{"compound": "CH2NH adsorbed on the Si-terminated NbSi2(10-12) surface", "method": "r2SCAN+rVV10//rev-vdW-DF2", "remark": "the same calculation in rev-vdW-DF2 missed its lab check", "adsorbate binding energy (negative = attractive) [eV]": -2.09, "formation energy referenced to gas-phase CH4, NH3 and H2 [eV]": 0.59}
{"compound": "the CsCl-type RuAl(110) / one sheet of h-BN / CsCl-type RuAl(110) junction", "system": "listed from the bottom up, matched at 5:12:5 surface cells, strained by up to 1.4%, each crystal's close-packed rows turned from the last one's by 5° then 5°, taking the sheet's zigzag rows", "method": "rev-vdW-DF2", "remark": "the same calculation in r2SCAN missed its lab check; an idealized interface; a layer is distorted or partly rebuilt", "work of adhesion (between the h-BN and the upper RuAl) [J/m²]": 0.78}
{"compound": "amorphous Ga-Zn oxide (Ga:Zn = 5:1)", "system": "O atom (bonded to 3 Ga; 3.26 Å from the defect) at an O vacancy holding two H (charge 0; as two H on metals; the missing O was bonded to 2 Ga and 2 Zn; nearest metals Zn at 1.8 Å, Ga at 2.0 Å, Ga at 2.1 Å, Zn at 2.3 Å and Ga at 3.3 Å)", "method": "r2SCAN meta-GGA", "remark": "such values missed their lab check; a learned potential made the glass", "¹⁷O quadrupolar coupling constant C_Q [MHz]": 5.77, "electric field gradient asymmetry parameter": 0.64}
{"compound": "trigonal Ga2BaH2", "space_group": "No. 164", "system": "r2SCAN structure", "method": "HSE06 + Boltzmann transport with a constant mean free path", "remark": "the same calculation in r2SCAN missed its lab check; its Fermi surface is small, so slight doping could change this greatly; the mean Hall coefficient's sign depends on the scattering that is assumed", "295 K ordinary Hall coeff. (low field, B along a, − for electrons, + for holes) [×10⁻¹⁰ m³/C]": -216, "ordinary Hall coefficient R0 in the low-field limit (T = 295 K, H ∥ c, negative for electrons) [×10⁻¹⁰ m³/C]": 131, "ordinary Hall coefficient R0 in the weak-field limit at 295 K, averaged over directions (negative for electron-like carriers) [×10⁻¹⁰ m³/C]": -101}
{"compound": "amorphous In-Ga-Zn oxide (In:Ga:Zn = 2:2:1)", "system": "Ga atom (bonded to 4 O; 3.41 Å from the defect) at interstitial H (charge +1; as a hydroxyl; nearest metals Ga at 2.4 Å, Zn at 2.5 Å, Ga at 2.5 Å, Ga at 2.8 Å and In at 2.9 Å)", "method": "r2SCAN meta-GGA", "remark": "not checked against measurements; a learned potential made the glass; includes a lasting rearrangement of the glass; without the cell's charged background, about 0.2 eV higher per unit of positive charge; with the core hole its sign may differ", "Ga 1s BE shift (initial state only) vs. mean Ga BE of the defect-free film [eV]": -0.18, "defect-induced initial-state shift in the Ga 1s binding energy of the same atom [eV]": -0.03}
{"compound": "cubic AlMo3 (1 0 0) surface", "space_group": "No. 223", "system": "outer planes as cut: Mo/AlMo2/Mo/AlMo2 at depths of 0.0/1.2/2.5/3.7 Å", "method": "optB88-vdW//rev-vdW-DF2", "remark": "not checked against measurements", "E_vac − EF [eV]": 4.33}
{"compound": "the gas-phase dissociative ionization e⁻ + Si(NEt2)(OMe)2 → Si(OMe)2⁺ + NEt2 + 2 e⁻", "method": "B2GP-PLYP-D3(BJ)//ωB97X-D3(BJ)", "remark": "not checked against measurements", "thermochemical threshold at 0 K [eV]": 10.36}
{"compound": "InGaZnO4", "space_group": "P2/m", "system": "Sn on In's site next to a vacancy of In, Ga and Zn ordered in rows, charge -1, spin 1/2, on the In site with 6 O at a mean 2.19 Å and the In site with 6 O at a mean 2.19 Å, about C1 symmetry, nucleus: In with 6 O at 2.09 to 2.27 Å, 2.23 Å from the atom with the most spin", "method": "HSE06 hybrid DFT", "remark": "the isotropic part lacks core polarization", "isotropic part of the ¹¹⁵In hyperfine interaction [MHz]": -75.6, "anisotropic ¹¹⁵In hyperfine interaction constant b (A∥ = a + 2b) [MHz]": -2.14}